Relaxed structures from a DFT study of Cu on In's site near the interface of amorphous HfO2 on amorphous In3GaZn2O8

They can include metastable forms and reference structures, such as a clean host or a free molecule. Learned potentials proposed many of the starting structures, and made any amorphous part.

A periodic cell (CuGa10Hf40In29O160Zn20), relaxed in r2SCAN:
260
Lattice="11 0 0 0 11 0 0 0 26.6804" pbc="T T T"
O 6.006 8.346 0.019
In 1.618 9.383 0.234
O 4.342 5.782 0.347
O 5.248 0.018 0.531
Ga 0.793 4.028 0.704
O 3.361 8.295 0.696
O 10.497 5.371 0.914
O 8.052 1.559 0.961
Zn 5.026 1.873 1.136
O 0.325 7.843 1.137
Cu 9.775 2.051 1.436
O 6.981 5.197 1.435
Zn 6.836 7.258 1.432
O 7.713 9.834 1.486
O 8.776 7.27 1.576
In 9.672 9.261 1.761
O 1.912 5.07 1.95
In 4.728 9.508 1.906
In 1.793 1.009 1.981
O 0.52 2.692 2.009
O 0.564 10.291 1.987
In 3.61 6.537 2.109
Zn 7.165 0.439 2.413
O 3.458 2.218 2.378
In 8.857 5.226 2.375
Ga 0.695 6.455 2.376
Zn 5.837 4.121 2.488
O 5.359 7.627 2.754
O 6.096 2.274 2.857
O 3.046 10.469 2.907
O 9.099 3.26 3.072
Zn 2.954 3.847 3.279
O 2.061 7.361 3.283
O 4.528 5.072 3.494
O 5.667 10.62 3.493
O 10.489 5.952 3.671
In 1.521 9.275 3.72
Zn 4.276 0.98 3.753
O 10.19 9.121 3.9
Zn 7.646 2.472 4.057
In 10.956 3.482 4.099
O 0.595 1.326 4.326
O 7.872 5.622 4.308
O 8.025 0.512 4.368
In 9.97 0.087 4.688
In 5.75 6.572 4.674
In 9.2 7.379 4.699
O 1.862 3.924 4.857
O 7.239 8.078 4.966
In 6.611 9.967 5.243
O 3.497 1.348 5.439
O 3.842 6.927 5.698
O 7.145 3.003 5.849
O 9.841 3.813 5.802
O 1.835 9.263 5.772
Ga 8.092 4.652 5.941
In 1.557 1.313 6.236
In 2.612 5.298 6.241
O 6.269 5.441 6.373
O 4.76 9.715 6.358
Ga 3.361 8.482 6.542
O 10.706 0.07 6.608
O 9.898 7.97 6.569
Ga 4.219 0.413 6.862
Zn 5.455 3.586 6.884
Zn 0.354 9.172 7.037
O 7.517 10.445 7.073
In 7.544 1.486 7.294
O 5.463 1.599 7.453
O 3.786 4.236 7.534
O 1.025 5.626 7.493
O 8.717 5.356 7.593
In 10.612 4.078 7.758
O 2.698 0.348 7.87
O 0.868 2.336 7.961
Ga 9.121 7.116 7.962
O 9.12 2.398 8.213
Zn 6.368 6.078 8.162
O 2.861 8.126 8.289
In 10.389 0.631 8.613
O 7.493 7.638 8.721
O 6.32 4.059 8.824
O 0.54 9.788 8.904
Zn 1.478 6.781 9.006
In 7.026 9.743 9.033
O 10.396 7.083 9.295
Zn 2.132 1.994 9.391
Zn 5.342 1.311 9.466
In 2.673 9.855 9.507
O 7.233 1.054 9.569
In 4.311 4.49 9.575
O 4.929 10.374 9.565
O 9.075 10.055 9.693
In 8.067 3.558 9.759
O 5.291 6.442 9.823
O 3.972 2.485 9.926
O 10.118 4.327 9.86
O 2.655 5.671 10.248
Ga 10.527 8.843 10.277
O 10.439 1.223 10.567
O 2.321 0.493 10.744
O 1.314 7.992 10.741
Ga 9.846 5.995 10.825
In 7.019 7.132 10.988
In 3.766 7.225 11.097
O 6.654 9.155 11.13
In 8.501 0.591 11.194
O 1.647 2.992 11.222
O 8.034 5.329 11.172
O 9.166 7.724 11.355
In 10.599 3.06 11.63
O 3.536 9.18 11.596
Ga 5.146 10.146 11.555
O 8.449 2.722 11.693
Zn 0.789 0.415 11.886
In 3.564 1.955 11.965
O 4.061 4.106 12.104
In 2.036 4.823 12.128
O 10.831 9.724 12.097
O 5.444 0.915 12.19
O 10.881 5.285 12.217
O 5.412 6.803 12.53
In 1.356 8.361 12.804
Zn 8.058 4.236 12.893
O 8.069 10.748 13.005
In 9.151 8.854 13.131
O 10.804 1.545 13.169
O 2.613 6.615 13.202
Ga 4.997 5.145 13.259
O 2.593 0.993 13.563
O 5.215 9.881 13.657
O 6.406 4.12 13.777
O 10.717 7.537 13.9
O 1.233 3.948 13.974
Zn 5.883 8.076 13.985
O 7.738 7.738 14.073
Hf 6.376 0.439 14.208
Zn 3.393 10.381 14.339
O 9.214 4.585 14.396
Hf 10.981 5.617 14.4
Zn 9.792 0.726 14.695
Hf 1.186 2.052 14.699
O 2.257 8.781 14.688
O 4.332 5.312 15
O 5.199 1.939 15.062
O 8.09 0.41 15.385
Hf 3.155 6.999 15.357
O 0.496 10.945 15.367
Zn 8.289 6.725 15.562
O 10.442 2.422 15.675
O 4.911 7.997 15.665
Hf 5.826 3.903 15.754
O 1.498 5.931 15.84
O 2.484 2.393 16.216
O 5.868 10.775 16.17
O 7.485 2.792 16.337
O 9.996 5.958 16.257
O 3.131 10.73 16.287
Hf 9.251 3.862 16.42
O 6.962 5.449 16.37
Hf 1.378 9.732 16.651
Hf 4.355 1.218 16.836
O 7.641 7.942 17.041
Hf 5.82 8.945 17.207
Hf 7.792 0.912 17.309
O 4.681 3.412 17.336
O 2.534 7.833 17.291
O 10.821 8.291 17.355
O 0.153 4.118 17.575
O 9.484 10.675 17.631
Hf 0.666 6.425 17.672
Hf 2.03 3.318 17.906
O 9.248 2.079 18.203
O 8.627 4.641 18.198
O 5.949 1.274 18.302
Hf 7.084 6.019 18.347
Hf 9.056 8.798 18.314
O 5.318 7.382 18.418
O 1.312 10.66 18.449
O 4.504 9.896 18.535
O 7.237 10.028 18.521
O 3.374 1.881 18.664
O 2.209 5.18 18.709
O 0.901 2.122 19.087
Hf 10.499 0.55 19.194
Hf 5.244 2.996 19.436
Hf 10.064 3.665 19.404
O 5.989 4.817 19.354
Hf 3.609 8.128 19.361
O 10.687 5.863 19.49
O 8.361 7.181 19.483
O 1.49 7.692 19.714
O 10.035 9.471 19.955
Hf 5.915 10.694 20.043
Hf 2.514 0.649 20.065
O 6.846 2.429 20.467
O 9.826 1.918 20.647
Hf 1.537 5.747 20.639
O 4.527 1.028 20.714
O 8.72 4.491 20.695
O 3.63 6.569 20.662
O 2.729 9.68 20.721
O 5.106 9.031 20.922
O 0.645 0.154 20.967
O 0.494 3.972 20.998
O 4.279 3.676 21.135
Hf 9.314 6.319 21.14
Hf 0.708 9.046 21.164
O 7.345 10.637 21.401
O 2.297 1.891 21.69
O 0.128 6.937 21.873
Hf 7.511 3.473 21.957
Hf 0.296 2.095 22.054
O 8.009 7.541 22.091
Hf 4.389 5.467 22.229
O 6.407 5.157 22.404
O 2.271 5.586 22.535
Hf 4.132 2.126 22.64
Hf 3.91 9.118 22.588
O 10.194 9.313 22.717
Hf 8.17 9.451 22.662
O 1.958 8.547 22.819
O 4.217 0.016 23.105
O 8.887 5.302 23.067
O 6.2 2.309 23.174
O 8.956 2.532 23.17
O 4.758 7.334 23.281
O 0.507 0.66 23.654
O 4.06 4.02 23.658
O 0.479 3.213 23.755
Hf 7.283 6.502 23.81
Hf 1.359 6.83 23.821
O 8.625 10.822 24.221
O 7.219 8.565 24.281
Hf 7.572 1.644 24.516
O 3.188 1.771 24.526
Hf 9.787 4.097 24.532
Hf 10.524 10.132 24.622
O 6.173 0.153 24.893
O 10.95 5.827 24.887
O 3.786 9.21 24.859
O 5.778 5.798 25.044
O 2.828 6.29 25.055
O 0.595 8.387 25.209
Hf 4.184 0.12 25.271
Hf 1.172 1.811 25.251
O 7.999 3.436 25.338
O 8.412 6.176 25.499
Hf 3.844 4.326 25.63
Hf 4.494 7.385 25.592
O 0.169 0.218 26.133
O 10.665 3.017 26.131
O 9.276 9.014 26.116
Hf 7.309 9.837 26.08
O 2.191 3.457 26.303
Zn 6.79 4.571 26.297
Hf 10.027 7.034 26.309
O 8.184 0.808 26.403
O 5.258 3.153 26.42
O 2.571 0.358 26.643

A periodic cell (CuGa10Hf40In29O160Zn20, charge +1, net moment 1 μB), relaxed in r2SCAN:
260
Lattice="11 0 0 0 11 0 0 0 26.6804" pbc="T T T"
O 8.007 0.842 0.031
O 2.784 0.172 0.241
In 1.731 9.076 0.159
O 10.113 4.857 0.414
O 4.157 5.679 0.352
O 5.011 0.092 0.638
Cu 9.645 1.391 0.647
Ga 0.573 3.832 0.843
O 3.509 8.22 0.795
O 0.664 7.205 0.926
O 0.392 1.978 1.008
Zn 4.889 1.956 1.226
O 6.93 5.319 1.425
Zn 6.968 7.395 1.398
O 8.973 7.25 1.509
O 7.455 9.575 1.452
In 9.593 9.351 1.793
O 0.734 9.854 1.889
In 4.853 9.489 1.987
Zn 7.25 0.476 2.091
In 1.755 0.789 2.135
In 3.782 6.494 2.159
O 9.322 0.458 2.256
In 8.85 5.194 2.264
O 1.335 4.485 2.396
O 3.417 2.089 2.535
O 6.452 2.316 2.484
Zn 5.927 4.136 2.543
Ga 0.801 6.306 2.493
O 5.458 7.593 2.788
O 9.322 3.285 2.936
O 3.103 10.291 3.073
O 2.19 7.102 3.357
O 4.518 4.962 3.511
O 5.84 10.731 3.465
Zn 3.089 3.599 3.659
O 10.443 5.994 3.659
In 1.545 9.045 3.744
Zn 4.242 0.746 3.863
Zn 7.827 2.473 3.915
O 10.219 9.144 3.895
O 0.734 1.472 4.032
In 0.017 3.703 4.121
O 7.869 5.655 4.229
In 10.043 0.254 4.399
In 5.809 6.608 4.722
In 9.202 7.426 4.706
O 8.095 0.719 4.853
O 7.266 8.14 4.924
O 1.888 3.819 5.139
In 6.676 10.023 5.286
O 3.562 1.48 5.448
O 7.099 3.12 5.644
O 3.904 6.951 5.717
O 9.83 3.795 5.77
O 1.841 9.119 5.757
Ga 8.092 4.699 5.882
In 1.592 1.542 6.159
O 4.735 9.816 6.253
O 10.823 0.233 6.392
In 2.682 5.355 6.383
O 6.311 5.498 6.397
O 9.894 8.047 6.554
Ga 3.415 8.519 6.56
Ga 4.257 0.503 6.89
In 7.685 1.48 6.915
Zn 5.535 3.609 6.923
Zn 0.326 9.303 6.936
O 7.499 10.419 7.164
O 5.611 1.613 7.399
O 8.783 5.435 7.479
O 1.022 5.678 7.51
O 3.856 4.237 7.591
In 10.586 4.123 7.75
O 2.709 0.422 7.831
O 0.877 2.408 7.951
Ga 9.145 7.177 7.954
O 9.101 2.369 8.088
Zn 6.444 6.078 8.212
O 2.938 8.162 8.305
In 10.409 0.682 8.522
O 7.527 7.655 8.745
O 6.37 4.1 8.828
O 0.524 9.84 8.814
Zn 1.485 6.838 9.025
In 7.052 9.777 9.086
O 10.405 7.093 9.299
Zn 5.448 1.369 9.419
Zn 2.166 2.033 9.363
In 2.673 9.9 9.48
In 4.364 4.506 9.641
O 4.967 10.441 9.562
O 7.308 1.189 9.709
O 9.097 10.08 9.702
In 8.042 3.368 9.771
O 10.051 4.301 9.824
O 5.317 6.46 9.839
O 4.023 2.483 9.908
O 2.675 5.721 10.248
Ga 10.527 8.87 10.248
O 10.474 1.262 10.5
O 2.33 0.523 10.718
O 1.334 8.098 10.691
Ga 9.8 5.971 10.8
In 7.034 7.136 11.016
In 3.8 7.272 11.083
O 6.65 9.164 11.15
In 8.592 0.585 11.246
O 1.68 3.025 11.196
O 8.011 5.311 11.176
O 9.166 7.722 11.351
In 10.632 3.079 11.612
O 3.551 9.22 11.59
Ga 5.157 10.188 11.551
Zn 0.796 0.425 11.843
O 8.52 2.721 11.767
In 3.579 1.966 11.947
O 4.084 4.133 12.074
In 2.05 4.854 12.115
O 10.82 9.744 12.08
O 5.445 0.933 12.236
O 10.884 5.293 12.182
O 5.409 6.819 12.544
In 1.359 8.389 12.784
Zn 8.052 4.248 12.892
O 8.094 10.738 13.038
O 10.822 1.53 13.145
In 9.154 8.838 13.13
O 2.598 6.64 13.197
Ga 5.009 5.155 13.261
O 2.603 1.013 13.558
O 5.216 9.89 13.684
O 6.402 4.113 13.789
O 10.73 7.543 13.885
O 1.227 3.955 13.953
Zn 5.884 8.09 13.995
O 7.736 7.735 14.081
Hf 6.375 0.443 14.218
Zn 3.386 10.396 14.341
O 9.2 4.622 14.403
Hf 10.977 5.622 14.381
Zn 9.781 0.726 14.67
Hf 1.18 2.056 14.682
O 2.247 8.797 14.688
O 4.319 5.313 14.994
O 5.188 1.934 15.084
Hf 3.145 7.008 15.347
O 8.09 0.417 15.401
O 0.488 10.96 15.381
O 10.421 2.435 15.648
Zn 8.278 6.712 15.562
O 4.903 7.995 15.675
Hf 5.81 3.896 15.758
O 1.49 5.931 15.834
O 2.461 2.377 16.226
O 5.873 10.782 16.201
O 9.997 5.963 16.264
O 3.123 10.727 16.305
O 7.475 2.792 16.359
Hf 9.241 3.867 16.411
O 6.948 5.444 16.379
Hf 1.366 9.746 16.659
Hf 4.345 1.217 16.852
O 7.633 7.931 17.057
Hf 5.815 8.941 17.211
Hf 7.779 0.9 17.317
O 4.67 3.397 17.348
O 2.525 7.831 17.298
O 10.809 8.289 17.372
O 0.126 4.096 17.584
Hf 0.644 6.419 17.651
O 9.474 10.665 17.655
Hf 2 3.297 17.911
O 9.23 2.058 18.242
O 8.61 4.627 18.206
O 5.93 1.266 18.335
Hf 9.04 8.79 18.324
Hf 7.066 6.004 18.352
O 5.304 7.371 18.426
O 7.226 10.02 18.541
O 1.286 10.658 18.481
O 4.502 9.882 18.551
O 3.352 1.882 18.697
O 2.189 5.159 18.712
O 0.878 2.124 19.134
Hf 10.473 0.542 19.228
Hf 3.601 8.12 19.345
Hf 5.228 2.988 19.449
Hf 10.024 3.646 19.417
O 5.972 4.802 19.372
O 10.666 5.841 19.487
O 8.349 7.16 19.494
O 1.479 7.679 19.713
O 9.998 9.462 19.992
Hf 5.9 10.707 20.049
Hf 2.474 0.671 20.109
O 6.789 2.379 20.529
Hf 1.516 5.731 20.614
O 9.798 1.91 20.698
O 8.666 4.452 20.716
O 3.62 6.565 20.672
O 2.717 9.684 20.727
O 4.48 1.002 20.768
O 5.094 9.034 20.944
O 0.619 0.153 21.002
O 0.438 3.982 21.049
Hf 9.292 6.272 21.12
Hf 0.711 9.037 21.134
O 4.271 3.641 21.169
O 7.341 10.619 21.401
O 2.26 1.886 21.783
O 0.108 6.913 21.858
Hf 7.461 3.429 22.021
Hf 0.237 2.144 22.112
O 8.023 7.513 22.1
Hf 4.349 5.44 22.223
O 6.352 5.131 22.432
O 2.25 5.527 22.505
Hf 3.894 9.109 22.579
Hf 8.199 9.436 22.626
Hf 4.133 2.095 22.67
O 10.23 9.269 22.729
O 1.938 8.539 22.814
O 8.801 5.222 23.095
O 8.895 2.551 23.233
O 4.257 10.988 23.183
O 6.206 2.242 23.299
O 4.733 7.348 23.301
O 0.41 0.684 23.655
O 3.996 3.964 23.667
Hf 1.306 6.785 23.746
Hf 7.227 6.493 23.803
O 0.364 3.225 23.911
O 7.239 8.578 24.232
O 8.656 10.76 24.277
O 3.096 1.715 24.643
Hf 9.613 4.173 24.647
Hf 10.578 10.067 24.558
Hf 7.66 1.657 24.677
O 10.899 5.806 24.778
O 3.673 9.193 24.95
O 2.778 6.252 25.009
O 6.213 0.155 25.08
O 5.71 5.798 25.058
O 0.552 8.265 25.171
Hf 4.196 0.092 25.304
Hf 1.073 1.789 25.273
O 7.803 3.535 25.401
O 8.409 6.258 25.43
Hf 3.613 4.285 25.595
Hf 4.441 7.335 25.597
O 9.971 2.135 25.692
Hf 7.386 9.731 25.999
O 0.718 10.866 26.01
O 1.847 3.58 26.225
O 9.397 9.078 26.213
Hf 10.085 6.986 26.272
Zn 6.528 4.565 26.36
O 5.028 3.16 26.453
O 6.031 8.267 26.546

A periodic cell (CuGa10Hf40In29O160Zn20, charge +1, net moment 1 μB), relaxed in r2SCAN:
260
Lattice="11 0 0 0 11 0 0 0 26.6804" pbc="T T T"
O 6.064 8.435 0.014
In 1.673 9.369 0.339
Cu 9.613 1.722 0.366
O 4.403 5.89 0.356
O 5.032 0.104 0.51
O 3.441 8.366 0.714
Ga 0.829 4.111 0.761
O 10.482 5.437 0.93
Zn 4.671 1.885 1.109
O 0.327 7.885 1.173
O 7.052 5.293 1.358
Zn 6.834 7.312 1.444
O 7.67 9.998 1.515
O 8.774 7.349 1.617
Zn 7.184 0.851 1.758
In 9.603 9.312 1.778
O 1.968 5.205 1.89
O 0.46 10.374 1.902
Zn 5.652 4.168 1.998
In 4.802 9.591 1.952
In 3.609 6.639 2.112
O 9.013 1.857 2.195
O 0.584 2.936 2.172
In 1.548 1.109 2.292
In 8.852 5.231 2.339
Ga 0.691 6.489 2.394
O 3.345 2.187 2.494
O 6.158 2.334 2.494
O 5.367 7.685 2.763
O 2.931 10.465 2.857
O 8.927 3.086 3.046
Zn 2.954 3.933 3.265
O 4.58 5.073 3.34
O 2.027 7.419 3.306
O 5.646 10.733 3.525
O 10.48 5.897 3.659
In 1.429 9.302 3.745
Zn 4.126 0.864 3.82
O 10.14 9.179 3.906
Zn 7.24 2.352 4.047
In 10.974 3.521 4.117
O 0.554 1.251 4.311
O 7.899 5.571 4.253
In 5.729 6.521 4.63
In 9.839 0.135 4.703
In 9.172 7.362 4.681
O 1.874 3.997 4.834
O 7.911 0.666 4.881
O 7.223 8.061 4.87
In 6.545 9.923 5.239
O 3.405 1.304 5.499
O 3.798 6.9 5.65
O 9.771 3.688 5.729
O 7.013 3.058 5.804
O 1.79 9.314 5.782
Ga 8.047 4.627 5.902
In 1.495 1.128 6.301
In 2.598 5.277 6.295
O 4.692 9.688 6.319
O 6.276 5.493 6.359
O 9.88 7.911 6.549
Ga 3.312 8.451 6.513
O 10.631 0.013 6.602
Ga 4.203 0.378 6.907
Zn 5.45 3.57 6.947
In 7.567 1.376 7.058
Zn 0.307 9.12 7.051
O 7.406 10.308 7.147
O 5.495 1.54 7.429
O 8.756 5.3 7.506
O 0.974 5.538 7.506
O 3.795 4.239 7.572
In 10.554 3.985 7.734
O 2.693 0.277 7.926
O 0.824 2.253 7.961
Ga 9.116 7.043 7.952
O 9.058 2.31 8.104
Zn 6.329 6.053 8.177
O 2.784 8.083 8.243
In 10.291 0.574 8.626
O 7.505 7.551 8.746
O 6.306 4.07 8.829
O 0.473 9.752 8.899
Zn 1.447 6.716 9.01
In 6.991 9.652 9.07
O 10.384 7.017 9.296
Zn 5.367 1.274 9.445
Zn 2.107 1.935 9.393
In 2.618 9.772 9.543
In 4.303 4.452 9.625
O 4.938 10.342 9.591
O 7.252 1.168 9.654
O 9.019 10.018 9.724
In 7.996 3.362 9.769
O 10.031 4.228 9.833
O 5.256 6.428 9.839
O 3.963 2.427 9.906
O 2.631 5.643 10.258
Ga 10.485 8.787 10.28
O 10.395 1.186 10.569
O 1.324 8.006 10.717
O 2.294 0.438 10.757
Ga 9.79 5.904 10.802
In 6.999 7.062 11.009
In 3.749 7.182 11.14
In 8.469 0.545 11.245
O 1.632 2.948 11.212
O 7.994 5.255 11.178
O 6.638 9.092 11.161
O 9.155 7.658 11.351
In 10.58 3.02 11.628
O 3.528 9.146 11.62
Ga 5.14 10.11 11.576
O 8.452 2.673 11.77
Zn 0.751 0.377 11.873
In 3.554 1.905 11.947
O 4.06 4.074 12.083
In 2.019 4.779 12.123
O 10.799 9.682 12.09
O 5.438 0.88 12.216
O 10.859 5.232 12.197
O 5.397 6.761 12.553
In 1.35 8.347 12.798
Zn 8.054 4.211 12.914
O 8.056 10.683 13.046
In 9.135 8.793 13.124
O 10.821 1.51 13.179
O 2.594 6.588 13.194
Ga 4.988 5.096 13.266
O 2.619 0.984 13.583
O 5.217 9.848 13.675
O 6.402 4.094 13.804
O 10.721 7.505 13.89
O 1.24 3.93 13.976
Zn 5.883 8.043 13.995
O 7.731 7.683 14.076
Hf 6.373 0.417 14.218
Zn 3.396 10.357 14.338
O 9.21 4.586 14.419
Hf 10.987 5.593 14.395
Zn 9.799 0.718 14.701
Hf 1.201 2.031 14.702
O 2.252 8.764 14.689
O 4.324 5.29 15.004
O 5.217 1.931 15.096
O 8.093 0.444 15.397
Hf 3.162 6.986 15.352
O 0.505 10.942 15.384
Zn 8.303 6.7 15.572
O 10.457 2.422 15.683
O 4.918 7.974 15.683
Hf 5.831 3.899 15.777
O 1.51 5.919 15.843
O 2.495 2.372 16.227
O 5.875 10.756 16.174
O 10.018 5.951 16.267
O 3.142 10.711 16.291
O 7.498 2.81 16.382
Hf 9.275 3.858 16.435
O 6.958 5.454 16.395
Hf 1.387 9.732 16.659
Hf 4.36 1.199 16.842
O 7.671 7.948 17.045
Hf 5.847 8.938 17.202
Hf 7.817 0.926 17.319
O 2.55 7.822 17.303
O 4.665 3.428 17.358
O 10.839 8.29 17.367
O 0.182 4.122 17.591
O 9.516 10.688 17.643
Hf 0.683 6.421 17.667
Hf 2.068 3.325 17.906
O 9.279 2.087 18.228
O 8.658 4.649 18.222
O 5.966 1.282 18.302
Hf 9.077 8.812 18.317
Hf 7.105 6.02 18.357
O 5.342 7.386 18.433
O 4.529 9.903 18.532
O 7.264 10.039 18.522
O 1.331 10.666 18.468
O 3.394 1.879 18.673
O 2.232 5.187 18.729
O 0.933 2.141 19.112
Hf 10.527 0.564 19.205
Hf 3.625 8.141 19.332
Hf 5.259 2.998 19.433
Hf 10.099 3.675 19.416
O 6.021 4.814 19.376
O 10.722 5.868 19.51
O 8.393 7.19 19.482
O 1.51 7.707 19.724
O 10.052 9.484 19.98
Hf 5.949 10.72 20.034
Hf 2.544 0.666 20.081
O 6.868 2.419 20.47
Hf 1.572 5.769 20.647
O 4.56 1.056 20.721
O 9.861 1.935 20.677
O 8.767 4.504 20.728
O 3.652 6.603 20.67
O 2.766 9.691 20.714
O 5.158 9.064 20.923
O 0.679 0.178 20.988
O 0.529 3.987 21.035
O 4.319 3.697 21.148
Hf 9.354 6.345 21.122
Hf 0.748 9.065 21.154
O 7.385 10.687 21.395
O 2.339 1.929 21.703
Hf 7.535 3.468 21.941
O 0.157 6.972 21.888
Hf 0.347 2.127 22.055
O 8.055 7.592 22.07
Hf 4.44 5.501 22.214
O 6.459 5.178 22.39
Hf 4.175 2.168 22.644
O 2.309 5.626 22.557
Hf 3.953 9.132 22.563
Hf 8.223 9.501 22.638
O 10.246 9.37 22.748
O 1.995 8.574 22.815
O 4.2 0.047 23.09
O 8.931 5.37 23.083
O 6.234 2.338 23.214
O 8.979 2.584 23.198
O 4.85 7.354 23.253
O 0.691 0.656 23.678
O 4.118 4.081 23.674
O 0.491 3.236 23.793
Hf 7.303 6.566 23.762
Hf 1.407 6.882 23.821
O 8.674 10.866 24.208
O 7.274 8.618 24.262
Hf 7.598 1.652 24.549
Hf 9.799 4.179 24.504
O 3.294 1.871 24.573
Hf 10.606 10.212 24.594
O 3.827 9.194 24.803
O 6.177 0.159 24.891
O 10.989 5.901 24.907
O 5.816 5.848 25.026
O 2.877 6.341 25.072
Hf 4.149 0.113 25.219
Hf 1.244 1.897 25.255
O 0.641 8.493 25.253
O 8.074 3.462 25.388
O 8.439 6.245 25.486
Hf 3.852 4.429 25.63
Hf 4.564 7.445 25.596
Hf 7.373 9.888 26.031
O 10.791 0.605 26.066
O 9.323 9.102 26.15
O 10.705 3.144 26.208
Zn 6.902 4.716 26.212
O 2.215 3.521 26.324
Hf 10.052 7.101 26.317
O 2.334 0.275 26.356
O 7.939 0.939 26.517
O 5.219 3.366 26.674
